DD-PBE0 on HSE06 geometries gives a Si atom occupying an In lattice site paired with an O atom occupying a P lattice site in indium phosphide (charge +1, spin 1/2, about Cs symmetry, nucleus: P with 4 In at 2.54 to 2.57 Å, 2.54 Å from the atom with the most spin, mean of 2 alike) (remark: this charge is never the stable one; the isotropic part lacks core polarization) a ³¹P Fermi contact hyperfine constant of 62.8 MHz and an axial hyperfine parameter b of phosphorus-31 (with A∥ = a + 2b) of 15.6 MHz.

r2SCAN on HSE06 geometries predicts that the H interstitial paired with a Zn atom occupying a Ga lattice site in gallium phosphide (charge -1, spin 1/2, about Cs symmetry, nucleus: P with 4 Ga at 2.36 to 2.38 Å, 2.38 Å from the atom with the most spin) (remark: this charge is never the stable one; the isotropic part lacks core polarization) has a ³¹P Fermi contact hyperfine constant of 128 MHz and an axial hyperfine parameter b of phosphorus-31 (with A∥ = a + 2b) of 13.9 MHz.